Simulation summary

Calculations on ScInGa2O6 in P-3m1 with GW (G0W0 from PBE) yield a theoretical minimum direct band gap of 3.849 eV. Calculations on CuAgO in F-43m with SevenNet-0 (machine-learned potential) yield a formation energy per atom of 0.16 eV/atom. Calculations on HfSnTe4 in I-4 with MACE-MPA-0 (machine-learned potential) yield a lowest zone-center optical phonon frequency (negative if imaginary) of 33.84 cm-1. With DFT (r2SCAN), we obtain for ordered WS0.5Se1.5 in Pmn21 (-2.25% (001) biaxial strain) a theoretical minimum direct band gap of 1.143 eV.